When the reaction CH3O3S* + H2 → MeSO3H + H* at a full inhibitor layer of methanesulfonic acid (bound by MeSO3H → CH3SO3* + ½ H2; 6.1 per nm²) on bare W(110) (1.48 nm² cell) is calculated with r2SCAN+rVV10 (remark: this method missed its lab check on layers' densities and losses), the adsorbed-product state energy with respect to the isolated reactants is 0.57 eV, the ΔEr for non-interacting reactants going to non-interacting products is 1.38 eV and the product desorption energy is 0.80 eV. We ran optB88-vdW//r2SCAN+rVV10 on the reaction O-[C6H11]* + Ru(EtCp)2 → O-Ru(EtCp)* + [C6H11]EtCp (Ru(EtCp)2 = bis(ethylcyclopentadienyl)ruthenium) at a full inhibitor layer of 3-hexyne (bound by hexyne + H* → C6H11*; 3.0 per nm²), less one molecule per cell, on monoclinic ZrO2(-111), hydroxylated (4.5 bridging OH per nm²) (1.33 nm² surface unit cell) (remark: not checked against measurements; other bonds change too; the reference layer relaxed to a lower form; the separated products may be too high) and found that its ΔEr for non-interacting reactants going to non-interacting products is 1.14 eV. When the reaction [C4H10N]* + Ru(tmm)(CO)3 → [C4H10N]Ru(tmm)(CO)2* + CO (Ru(tmm)(CO)3 = tricarbonyl(trimethylenemethane)ruthenium) at a full inhibitor layer of butylamine (bound by BuNH2 → C4H10N* + ½ H2; 5.6 per nm²), less one molecule per cell, on bare TiN(100) slab (1.78 nm² surface unit cell) is calculated with rev-vdW-DF2//r2SCAN+rVV10 (remark: not checked against measurements; the separated products may be too high), the ΔEr for non-interacting reactants going to non-interacting products is 1.69 eV. When the reaction Si-N + HF → Si-F + H-N of one molecule with one Si-N bond in amorphous SiOCN with 11 at.% H (Si40O40N18C10H14 model) (N bound to 3 Si is displaced from Si with 2 O and 2 N ligands, at a single representative 1.72 Å bond forming Si–N–Si angles of 122° and 127°) is calculated with PBE0-D3(BJ) on r2SCAN+rVV10 geometries (remark: the same calculation in r2SCAN+rVV10 missed its lab check on reaction energies; the glass is a bond-switching model; the attacked bond doesn't fully break), the energy of reaction from the separated gas molecule and glass, negative when energetically favored is 0.57 eV. We ran r2SCAN+rVV10//rev-vdW-DF2 on the reaction CH2CHCHCH2* → CH2CHCHCH* + H* on Mo(110) (remark: not checked against measurements) and found that its reaction energy for separately adsorbed reactants and products is -0.48 eV. We ran r2SCAN+rVV10//rev-vdW-DF2 on the reaction cyclo[C(CH2CH3)CH2CH2CH2CH2]* → cyclo[C(CH2CH3)CH2CH2CH2CH]* + H* on Ni/Si-terminated NiSi(010) (axes b < a < c) (remark: not checked against measurements) and found that its reaction energy for separately adsorbed reactants and products is -0.81 eV. We ran rev-vdW-DF2//r2SCAN+rVV10 on the reaction H* + H* → H2(g) (recombinative desorption) at the two atoms of one dimer (Si-H and Si-H) on H-covered Si(001)-(2×1) having one P atom as the nearest non-bonded neighbour of the reaction site among equivalent top-layer sites (P without H, 2.36 nm² supercell) (remark: not checked against measurements) and found that its reaction energy ΔEr to the isolated products is 1.95 eV, its energy change of reaction up to the adsorbed products is 1.89 eV and its E_des of the gaseous product is 0.06 eV. When the reaction chain-C6* → 2 CCC* on Ru/Si-terminated CsCl-type RuSi(110) (chain-C6: a chain of bare carbon atoms) is calculated with optB88-vdW//rev-vdW-DF2 (remark: not checked against measurements), the reaction energy for separately adsorbed reactants and products is 0.88 eV. When the reaction SiH2Cl2* → SiHCl2* + H* on Si-terminated CoSi2(111) precovered with 6.3 CH2CHCH2 per nm² (1.12 nm² surface supercell) is calculated with RPBE//rev-vdW-DF2 (remark: not checked against measurements; the surface itself rearranges; an adsorbed state may be short-lived; the search may have missed a lower arrangement of the layer), the reaction energy for separately adsorbed reactants and products is 1.55 eV. We ran HSE06-D3(BJ)//r2SCAN+rVV10 on the reaction C3H7Cl2Si* + H2O → C3H8Cl2OSi + H* at a full inhibitor layer of trichloro(propyl)silane (bound by Si(nPr)Cl3 + H* → SiC3H7Cl2* + HCl; 2.5 per nm²) on amorphous HfO2 with 6.7 OH per nm² (1.19 nm² cell) (remark: r2SCAN+rVV10 missed its lab check on layers' densities and losses; one patch of a glass that a learned potential made; other bonds change too) and found that its adsorbed-product state energy with respect to the isolated reactants is 0.60 eV, its ΔEr for non-interacting reactants going to non-interacting products is 1.12 eV and its product desorption energy is 0.52 eV. We ran optB88-vdW//rev-vdW-DF2 on the elementary step *SiH2Br → *SiHBr + *H on tetragonal-phase MoSi2(110) with mixed Mo/Si termination (remark: not checked against measurements) and found that its reaction energy for separately adsorbed reactants and products is 0.12 eV. When the elementary step CHCN* + * → CH* + CN* on Ni(111) is calculated with rev-vdW-DF2 (remark: not checked against measurements), the reaction energy for separately adsorbed reactants and products is -0.26 eV. When SiBr3Cl(ads) → SiBr3(ads) + Cl(ads) on TiSi(210) (Si termination, b < c < a setting) is calculated with RPBE//rev-vdW-DF2 (remark: not checked against measurements), the reaction energy for separately adsorbed reactants and products is -1.46 eV. When the reaction AlCpI2* → AlI2* + (Cp)* on Al/Sc-terminated Al3Sc(111) is calculated with RPBE//rev-vdW-DF2 (remark: this method puts whole depositions too far uphill), the reaction energy for separately adsorbed reactants and products is -0.45 eV. When the reaction Mo(NH)F* → Mo(HF)N* on Mo/N-terminated β-Mo2N(001) is calculated with rev-vdW-DF2 (remark: this method puts whole depositions too far uphill), the reaction energy for separately adsorbed reactants and products is 2.02 eV. When the reaction HfNBr* → HfN* + Br* on Hf/N-terminated HfN(100) is calculated with RPBE//rev-vdW-DF2 (remark: this method puts whole depositions too far uphill; the program warned about an electronic state), the reaction energy for separately adsorbed reactants and products is 0.25 eV. We ran r2SCAN+rVV10//rev-vdW-DF2 on CH3OH(ads) → CH2OH(ads) + H(ads) on Si-terminated NiSi2(111) (remark: not checked against measurements) and found that its reaction energy for separately adsorbed reactants and products is -0.28 eV. We ran rev-vdW-DF2 on the elementary step CH3C(C)(CH3)NH2* + * → CH3C(C)CH3* + NH2* on Rh(111) (remark: not checked against measurements) and found that its reaction energy for separately adsorbed reactants and products is -0.24 eV. When the reaction OH* + aniline → NHPh* + H2O on GaN(0001) with θ(OH) = 0.75 and θ(H2O) = 0.25 per top-layer Ga atom (1.05 nm² surface unit cell) is calculated with ωB97M-V//r2SCAN+rVV10 (remark: not checked against measurements; other bonds change too; the polar slab has an unscreened field; the slab has a lower form), the adsorbed-product state energy with respect to the isolated reactants is -0.23 eV, the ΔEr for non-interacting reactants going to non-interacting products is 0.48 eV and the product desorption energy is 0.70 eV. When the reaction Al(N(CH3)2)2(acac)* → Al(N(CH3)2)2* + acac* on Al-terminated RuAl(100) (acac: acetylacetonate) is calculated with rev-vdW-DF2 (remark: this method puts whole depositions too far uphill), the reaction energy for separately adsorbed reactants and products is 0.91 eV. When the reaction Si-O + H2O → Si-OH + H-O of one molecule with one Si-O bond in carbon-doped oxide (SiCOH) with two CH3 for every three Si (amorphous Si27C18O45H54 model) (one bond selected for low ETS, r = 1.61 Å, CN(attacked Si) = 4 O, CN(leaving O) = 2 Si, θ(Si–O–Si) = 133°) is calculated with PBE0-D3(BJ) on r2SCAN+rVV10 geometries (remark: the same calculation in r2SCAN+rVV10 missed its lab check on reaction energies; the glass is a bond-switching model), the energy of reaction from the separated gas molecule and glass, negative when energetically favored is -0.10 eV. We ran r2SCAN+rVV10//rev-vdW-DF2 on the reaction Co(Me-amd)2* → Co(CH3NC(CH3)NCH2)(Me-amd)* + H* on Co/Si-terminated CoSi(100) (Me-amd: N,N'-dimethylacetamidinate) (remark: this method puts whole depositions too far uphill; the energy of spin polarization is rev-vdW-DF2's; may be bound too weakly, as this method favours another spin; the slab's lower magnetic state isn't used) and found that its reaction energy for separately adsorbed reactants and products is 0.11 eV. When the reaction [C2H3O2]* + Hf(NMe2)4 → NMe2* + [C2H3O2]Hf(NMe2)3* (Hf(NMe2)4 = tetrakis(dimethylamido)hafnium) at a full inhibitor layer of acetic acid (bound by AcOH + OH* → C2H3O2* + H2O; 4.1 per nm²), less one molecule per cell, on amorphous MoO3 with 4.1 OH/nm² (model of the native oxide on Mo) (1.46 nm² surface unit cell) is calculated with HSE06-D3(BJ)//r2SCAN+rVV10 (remark: not checked against measurements; a structure isn't fully relaxed; one patch of a glass that a learned potential made; the reference layer relaxed to a lower form), the adsorbed-product state energy with respect to the isolated reactants is -1.98 eV. We ran HSE06-D3(BJ)//r2SCAN+rVV10 on the etch step Cl2(g) → Cl (on a further Si) + Cl (on a further Si), with the surface's Ge-Si and Ge-Si parted (the first reaction of Cl2 near the Ge-Ge back bond of (*Ge)2(*SiH)GeH) on H-terminated Si0.5Ge0.5(100)-(2×1) surface with one H per dimer atom (surface unit cell of 1.22 nm²) (remark: not checked against measurements; one random arrangement of the alloy; the path was followed in a higher electronic state) and found that its reaction energy referenced to the separated reactants is -1.25 eV.